Computed values

formula  symmetry  system  functional  remark  result
gaseous PH2(NCO)  -  name: (isocyanato)phosphine  binary-encounter-Bethe (BEB) theory on Hartree-Fock orbitals with an ωB97M-V threshold  not checked against measurements  total electron-impact ionization cross section at 10 eV 0.0126 Å²; total electron-impact ionization cross section at 12 eV 0.320 Å²; total electron-impact ionization cross section at 15 eV 0.997 Å²; total electron-impact ionization cross section at 20 eV 2.47 Å²; total electron-impact ionization cross section at 30 eV 5.02 Å²; total electron-impact ionization cross section at 50 eV 7.26 Å²
amorphous indium-gallium oxide (1:1 In:Ga)  -  O atom (bonded to 2 In and 1 Ga at 1.84 to 2.14 Å) (the lower in coupling of 2 such), defect-free, melt-quenched sample 2  LAK on r2SCAN geometries  such values missed their lab check; a learned potential made the glass; the sign means little, as η is near 1  quadrupole coupling C_Q of ¹⁷O -4.37 MHz
wurtzite GaN with Ca on 4.17% of the cation sites and Ta on 2.08% of the cation sites  -  stress-free, one quasi-random Ga45Ca2TaN48 cell, single domain  r2SCAN+rVV10  this method missed its lab check  piezoelectric constant d33 3.4 pm/V; piezoelectric constant d31 -1.7 pm/V; piezoelectric constant d15 -3.5 pm/V; piezoelectric constant d33,f of a clamped film (along c) 2.43 pm/V
gas-phase dissociation ZrCpMe2⁻ → ZrMe2 + Cp⁻  -  -  ωB97M-V//ωB97X-D3(BJ)  not checked against measurements; a ground state's spin is unsure  dissociation energy at 0 K 3.14 eV
ruthenium cluster (n = 2) on a bare TaN(100) substrate in the distorted cubic phase  -  energetically preferred flat adsorption geometry  GGA-PBEsol  a soft, vacancy-free slab, unlike the real crystal  shortest Ru-Ru distance within the cluster 2.60 Å; shortest distance to a surface N atom 1.91 Å; net Bader charge on the cluster -0.71 e; net Hirshfeld spin moment on the cluster 0.0 μB; adhesion energy against the free cluster frozen in this shape (positive if bound) 8.41 eV
3.12 cat.% La + 3.12 cat.% Sc co-doped tetragonal Hf0.5Zr0.5O2 (P42/nmc) with compensating O vacancies on 1.56% of O sites  -  no applied stress, one SQS realization with cell contents Hf15Zr15LaScO63  HSE06 on r2SCAN+rVV10 geometries  the same calculation in r2SCAN+rVV10 missed its lab check; the tetragonal cell is distorted, and is tetragonal only on average  energy relative to the polar Pca21 phase 21.4 meV per formula unit
SiHN(C(CH3)(NCH3))(CH3) on NiSi2(111) with Si termination  -  -  rev-vdW-DF2  -  net Bader charge on the adsorbate -0.11 e; work function change on adsorption (one adsorbate per 1.15 nm²) -1.46 eV; highest harmonic wavenumber of the adsorbate 3056 cm-1
freestanding (100)-oriented brookite (Pbca) TiO2 film 10 cation layers thick  -  clean slab, indexed to a 9.2 × 5.4 × 5.1 Å bulk cell  r2SCAN+rVV10  this method missed its lab check  change from the bulk in the spacing between cation layers 1 and 2 (counted from the surface, mean of both faces) -3.4 %; change from the bulk in the spacing between cation layers 2 and 3 (counted from the surface, mean of both faces) -0.1 %; change from the bulk in the spacing between cation layers 3 and 4 (counted from the surface, mean of both faces) -0.5 %; change from the bulk in the spacing between cation layers 4 and 5 (counted from the surface, mean of both faces) -0.1 %; change from the bulk in the spacing between cation layers 5 and 6 (counted from the surface, mean of both faces) -0.1 %
4H-silicon carbide  -  nearest-neighbor V_C–H_i pair, lowest formation energy configuration for each q  r²SCAN  not checked against measurements  transition level above valence band (+1/0) 1.60 eV; pressure coefficient of the transition level's height above the valence band (+1/0) 0 meV/GPa; pressure coefficient of the transition level's depth below the conduction band (+1/0) 2 meV/GPa
CH3NHCH_ad → CH3NHC_ad + H_ad on δ-Ni2Si (100) (Ni-terminated, axes b < a < c)  -  -  rev-vdW-DF2  this method missed its lab check  activation barrier from the adsorbed reactant 0.73 eV
the aqueous cleavage of the Si-C bond of Si(OSiH3)(OH)2-CH3 (a cluster model of a low-k organosilicate) by acid hydrolysis with H3O⁺  -  3 further explicit waters, etchant at 1 mol/L, dissociative path  r2SCAN-D4/SMD//B3LYP-D4  this method missed its lab check; the change with temperature is unreliable; probably too high, as the hydronium must stay beside the bond  log10 of the Eyring rate per bond in s⁻¹ (80 °C, 1 mol/L of etchant) -12.5; log10 of the Eyring rate per bond in s⁻¹ (160 °C, 1 mol/L of etchant) -9.6
β-Si3N4(0001) surface with 6.0 NH2 and 6.0 NH groups per nm²  -  C atom (in C6O6W; bonded to O and W; one of 5 alike) of reacted W(CO)6 (turned into C6H2NO6W (with NH2 from the slab, on Si)), adsorbed at an areal density of 0.67/nm²  PBEsol ΔSCF on r2SCAN+rVV10 geometries  its lab check passed, but had no case like this; other products may be lower  core-level C 1s binding energy (from the vacuum level of the adsorbate-free surface, calibrated to one measured line) 290.75 eV
non-crystalline InGaZnO4  -  O atom (bonded to 1 In, 2 Ga and 1 Zn; 3.94 Å from the defect) at interstitial H (charge -1; as H on metal; nearest metals Ga at 1.9 Å, In at 1.9 Å, Ga at 3.2 Å, Ga at 3.2 Å and Ga at 3.4 Å)  HSE06 on r2SCAN geometries  such values missed their lab check; a learned potential made the glass; usually not the lowest form at this charge; includes a lasting rearrangement of the glass  quadrupole coupling C_Q of ¹⁷O 3.11 MHz
H2O2 + Si(OH)2(GeH3)2 → Si(OH)2(OOH)(GeH3) + GeH4 (in water)  -  undissociated solutes at 1 mol L⁻¹ in pure water, no explicit solvent molecules  ωB97M-V/C-PCM//B3LYP-D4  checked against only a few measurements  Gibbs energy of reaction at 25 °C -90.4 kJ/mol
reaction RuCp2* → Ru(cyclo[CCHCHCHCH])(Cp)* + H* on Ru(0001)  -  -  r2SCAN+rVV10//rev-vdW-DF2  the same calculation in rev-vdW-DF2 missed its lab check  activation barrier from the adsorbed reactant 0.28 eV; energy of the transition state relative to the gas-phase reactant -1.18 eV
rutile TiO2 with 1 Al for Ti and 1 Sb for Ti in 16 formula units  -  lowest arrangement found, stress-free, space group Fmm2  r2SCAN+rVV10  not checked against measurements  largest displacement of O from its ideal site 0.06 Å
Ge(100)-(2×1), with one Cl on each dimer atom  -  etch step (*Ge)2GeCl2 + Cl2(g) → (*Ge)GeCl3 + *GeCl (Cl2 breaking the Ge-Ge back bond; once the site has reacted with 1 Cl2), 1.28 nm² cell  r2SCAN+rVV10  includes the strain of a crowded layer  zero-point correction to the activation barrier (from the adsorbed state) -0.01 eV; zero-point correction to the transition-state energy (relative to the separated reactants) 0.01 eV; zero-point correction to the adsorption energy before reaction 0.01 eV; zero-point correction to the reaction energy (from the separated reactants to the product) 0.03 eV
gaseous GeH2Ph  -  name: dihydrido(phenyl)germanium  B2GP-PLYP-D3(BJ)//ωB97X-D3(BJ)  not checked against measurements  vertical ionization energy 7.41 eV; adiabatic ionization energy 6.68 eV; vertical electron affinity 1.12 eV; adiabatic electron affinity 1.69 eV; anion vertical detachment energy 2.20 eV
isolated neutral Rh–Os atom pair  -  lowest state found, referenced to the free atoms  scalar-relativistic CCSD(T)  not checked against measurements; lacks spin-orbit coupling, which matters here; less sure, as one determinant describes the pair poorly  interaction energy (2 Å apart) -2.040 eV; interaction energy (2.2 Å apart) -2.837 eV
gas-phase dissociative ionization e⁻ + Si(NEt2) → Si⁺ + NEt2 + 2 e⁻  -  -  B2GP-PLYP-D3(BJ)//ωB97X-D3(BJ)  not checked against measurements  thermochemical threshold energy at 0 K 11.89 eV
Cl2 adsorption on OH- and H-covered Si(100)-2×1, one OH and one H per dimer, all OH on the same side of the row  -  coverage 0.85 per nm², reacted: split into 2 × Cl (on Si), 1 Cl-Cl bond opened  r2SCAN+rVV10  not checked against measurements; other products may be lower  reactive adsorption energy from the gas (negative if exothermic) -3.82 eV
non-crystalline In2O3  -  In atom (bonded to 6 O; 3.36 Å from the defect) at interstitial H (charge -1; as H on metal; nearest metals In at 1.8 Å, In at 2.0 Å, In at 2.2 Å, In at 3.0 Å and In at 3.4 Å)  r²SCAN  such values missed their lab check, which had only other elements; a learned potential made the glass; usually not the lowest form at this charge; includes a lasting rearrangement of the glass  quadrupole coupling C_Q of ¹¹⁵In -201 MHz; field-gradient asymmetry η 0.78
monoclinic ZrO2  P21/c  interstitial Ti, with the pure elements as reservoirs  HSE  a lower state may be missing; a hybrid suits this metal reservoir poorly; not checked against measurements  formation energy with Fermi level at valence band top (charge 0) 2.90 eV; formation energy with Fermi level at valence band top (charge -1) 7.66 eV; formation energy with Fermi level at valence band top (charge -2) 12.80 eV
cobalt monosilicide  No. 198  Co_Si  r2SCAN + dilute-defect thermodynamics with r2SCAN vibrations  not checked against measurements; the vibrations' electronic state is unsure  log10 of the equilibrium concentration per lattice site at 400 °C (stoichiometric crystal) -8.0; log10 of the equilibrium concentration per lattice site at 400 °C (0.2 at.% excess Co) -2.7; log10 of the equilibrium concentration per lattice site at 400 °C (0.2 at.% excess Si) -18.5